Simulation summary

At the PBEsol ΔSCF on r2SCAN+rVV10 geometries level, an Al atom (in C2H6Al; bonded to 2 C, and to 2 O of the surface) of the adsorbed product of the step O-H* + AlMe3 → O-AlMe2* + CH4 on hydroxylated hexagonal La<sub>2</sub>O<sub>3</sub>(0001) with a surface OH concentration of 10.0 × 10¹⁴ cm⁻² (coverage 0.83 × 10¹⁴ cm⁻²) (remark: its lab check passed, but had no case like this; one of several forms of this termination; the surface is metastable, as it has a lower form; its calibration, in a metal, may not carry over; the product may have lower forms; a little less sure, as it converged slowly) shows an E<sub>B</sub>(Al 2p3/2) (adsorbate-free surface E<sub>vac</sub> = 0, calibrated to one experimental line) of 76.14 eV.

At the r2SCAN ΔSCF on r2SCAN+rVV10 geometries level, an Al atom (bonded to 3 C, and to N of the surface) of intact adsorbed AlEt3 on Si(100)-(2×1), with one NH2 and one H on each dimer, and every NH2 on the same side of the row (coverage 0.85 per nm²) (remark: its lab check passed, but had no case like this; its calibration, in a metal, may not carry over) shows an E<sub>B</sub>(Al 2p3/2) (adsorbate-free surface E<sub>vac</sub> = 0, calibrated to one experimental line) of 76.04 eV.

According to HSE06 ΔSCF on r2SCAN+rVV10 geometries, an Al atom (bonded to O and 2 C, and to O of the surface) of intact adsorbed AlMe2(OiPr) on bare α-quartz SiO<sub>2</sub>(0001), closed by siloxane bridges (coverage 0.70 × 10¹⁴ cm⁻²) (remark: its lab check passed, but had no case like this; its calibration, in a metal, may not carry over) has an E<sub>B</sub>(Al 2p3/2) (adsorbate-free surface E<sub>vac</sub> = 0, calibrated to one experimental line) of 79.34 eV.

At the PBEsol ΔSCF on r2SCAN+rVV10 geometries level, a surface Al atom (bonded to 3 N, and to F of the adsorbate; level with the adsorbate-free surface's top heavy atom; one of 2 alike) beside reacted XeF2 (split into Xe (on Al) and 2 × F (on Al)) on pristine AlN(10-10) (coverage 1.08 × 10¹⁴ cm⁻²) (remark: its lab check passed, but had no case like this; its calibration, in a metal, may not carry over; other products may be lower; less sure, as electrons probably drifted into a level that the hole pulls down) shows an E<sub>B</sub>(Al 2p3/2) (adsorbate-free surface E<sub>vac</sub> = 0, calibrated to one experimental line) of 77.77 eV.

At the RPBE ΔSCF on r2SCAN+rVV10 geometries level, a surface Al atom (bonded to 7 Al, and to C of the adsorbate; 0.4 Å above the adsorbate-free surface's top heavy atom) beside intact adsorbed hexafluoroacetylacetone (enol) on clean (111) surface of aluminum (coverage 0.91 × 10¹⁴ cm⁻²) (remark: its lab check passed, but had no case like this) shows an E<sub>B</sub>(Al 2p3/2) (E<sub>F</sub> = 0, calibrated to one experimental line) of 72.79 eV and an Al 2p3/2 CLS relative to the substrate component of 0.14 eV.

At the r2SCAN ΔSCF on r2SCAN+rVV10 geometries level, an Al atom (bonded to 3 H and N, and to 3 Ru of the surface) of intact adsorbed AlH3(NMe3) on Ru(0001) fully covered with fcc-site H (coverage 0.99 × 10¹⁴ cm⁻²) (remark: its lab check passed, but had no case like this; its calibration, in a metal, may not carry over) shows an E<sub>B</sub>(Al 2p3/2) (E<sub>F</sub> = 0, calibrated to one experimental line) of 73.13 eV.

At the HSE06 ΔSCF on r2SCAN+rVV10 geometries level, an Al atom (in C4H10AlO; bonded to O and C, and to 2 O of the surface) of reacted AlMe2(OiPr) (split into C4H10AlO (on Cu and O) and CH3 (on O)) on pristine Cu<sub>2</sub>O(111) (coverage 0.81 × 10¹⁴ cm⁻²) (remark: its lab check passed, but had no case like this; another termination may be more stable; the surface is metastable, as it has a lower form; includes a rearrangement of the slab; its calibration, in a metal, may not carry over; other products may be lower) shows an E<sub>B</sub>(Al 2p3/2) (adsorbate-free surface E<sub>vac</sub> = 0, calibrated to one experimental line) of 78.42 eV.